Interstitial Mo in Zn4SeS3 in P-43m (an ordered alloy, in the growth that favours it most, with chemical potentials relative to the elements of 0 eV for Mo) was studied in r²SCAN with HSE06 band edges (remark: a lower state may be missing; an unsure finite-size correction; not checked against measurements), where its formation energy with Fermi level at valence band top (charge +4) equals 1.16 eV and its formation energy with Fermi level at valence band top (charge +3) equals 0.22 eV.
Within r2SCAN meta-GGA, platinum on a lattice site in Ge (lowest-energy configuration for each charge state) (remark: the spin is unsure) is found to have a lowest principal value of the elastic dipole (positive if it expands the crystal) (charge 0) of -4.3 eV, a middle principal value of the elastic dipole (positive if it expands the crystal) (charge 0) of -4.3 eV and a highest principal value of the elastic dipole (positive if it expands the crystal) (charge 0) of 7.0 eV.
A complex of beryllium replacing aluminum and boron replacing aluminum in AlN (charge 0, C1 symmetry, local vibrational mode: the only one, in a phonon gap) was studied in r2SCAN meta-GGA (remark: its lab check passed, but had no case like this), where its harmonic wavenumber equals 593 cm-1 and its harmonic wavenumber (¹⁰B in place of ¹¹B at the defect's B) equals 598 cm-1.
Within PBE0-D3(BJ)//ωB97X-D3(BJ), gaseous Ga(OH)(Me-amd)2 (name: bis(N,N'-dimethylacetamidinato)(hydroxo)gallium) (remark: not checked against measurements) is found to have a vertical ionization energy of 7.15 eV and an adiabatic ionization energy of 6.88 eV.
An In atom (with a share of the trapped electrons; neighbours O at 2.09, 2.13 and 2.20 Å; nearest metal In at 2.93 Å; 4.35 Å from the defect) at an O vacancy holding one H (charge -1; as H on metal; the missing O was bonded to 2 In and 1 Ga; nearest metals Ga at 1.9 Å, In at 2.3 Å, In at 2.3 Å, In at 3.3 Å and In at 3.5 Å) in amorphous 3:2:1 indium-gallium-zinc oxide was studied in LAK on r²SCAN geometries (remark: such values missed their lab check, which had only other elements; a learned potential made the glass; it may ionize in a larger cell; metals trap two of the electrons, and in HSE06 such forms are almost never as stable as charge +1), where its quadrupole coupling C_Q of ¹¹⁵In equals -364 MHz and its field-gradient asymmetry η equals 0.47.
An O atom (in C2H3O2; bonded to C; accepting an H bond from O) of reacted acetic acid (split into C2H3O2 (on Al) and H (on O)) on bare amorphous Al2O3 (coverage 0.90 per nm²) was studied in r²SCAN ΔSCF on r²SCAN+rVV10 geometries (remark: not checked against measurements; one small patch, and a learned potential made the glass; other products may be lower), where its core-level O 1s binding-energy shift (relative to O bonded to C in gaseous AcOH) equals -0.60 eV, its initial-state part of the O 1s shift (relative to O bonded to C in gaseous AcOH) equals 0.52 eV and its final-state (screening) part of the O 1s shift (relative to O bonded to C in gaseous AcOH) equals -1.12 eV.
Within DFT (PBEsol), the band of the O-H stretch of hydrogen-bonded OH bonded to Al and In (one mode per cell) at the reacting site before the step O-H* + O-AlCl2* → (O)2AlCl* + HCl (earlier: AlCl3 monomer binds at O-H and loses Cl as HCl) on a-InGaZnO4 terminated by OH at an areal density of 6.9 nm⁻² (slab model with a cell area of 1.2 nm²) (remark: not checked against measurements; one small patch, and a learned potential made the glass; other bonds also changed, which the equation doesn't show) is found to have an infrared intensity (per cell, field normal to the surface) of 260 km/mol.
Within r²SCAN on PBEsol geometries, amorphous Ti48W12N40 (melt-quenched) (remark: a learned potential made the glass) is found to have a density of states at the Fermi level of 0.46 states/(eV atom).
Within DD-r²SCAN, C on O's site next to La on Hf's site in monoclinic HfO2 in P21/c (on the O site with 4 Hf neighbours at a mean 2.20 Å, net spin 0 μB at charge -1 and 1 μB at charge -2, in a metastable form at charge -2) (remark: a lower electronic state was found; from an extrapolated curve; such values missed their lab check) is found to have a relaxation energy (charge -2, from the geometry of charge -1) of 2.90 eV and a Huang Rhys factor (charge -2, from the geometry of charge -1) of 97.
Within r²SCAN-D4//ωB97X-D3(BJ), the gas-phase reaction Ru(acac)2(CO)2 + C6H5OH → Ru(OC6H5)(acac)(CO)2 + Hacac (second reactant: a molecular model of a phenolic hydroxyl; surface modeled: an oxidised carbon mask, or a resist; Hacac: acetylacetone (enol), acac: acetylacetonate) (remark: not checked against measurements; the new group bends back onto the metal, which a surface may not allow) is found to have a reaction enthalpy at 298 K of 112.6 kJ/mol.
Within HSE06 hybrid DFT, Mn on Zr's site in monoclinic ZrO2 in P21/c (charge +1, spin 2, about C1 symmetry, nucleus: O with 1 Mn at 1.83 Å and 2 Zr at 2.13 to 2.20 Å, 1.83 Å from the atom with the most spin) is found to have a net p spin on the atom (in its PAW sphere) of 0.072 electrons.
the transition state of the gas-phase ligand exchange Hf(N(CH3)2)4 + SiCl4 → Hf(N(CH3)2)3Cl + SiCl3N(CH3)2 (S = 0 pathway) was studied in ωB97X-D3(BJ), where its magnitude of the imaginary frequency equals 44 cm-1, its Hf-Cl distance (additional bond between the two reactants) equals 2.95 Å, its Hf-Cl Mayer bond order (additional bond between the two reactants) equals 0.26 and its total Hirshfeld charge on the first reactant's atoms equals 0.06 e.